Simulation summary

According to LDA, Hf$_{2}$CoPt$_{3}$Si$_{4}$ (hafnium cobalt platinum silicide) (No. 115) has a total magnetic moment per atom of 0.02 Bohr magnetons per atom.
According to revPBE, PbMgSSe (Pmm2) has an electron effective mass of 0.62 mₑ.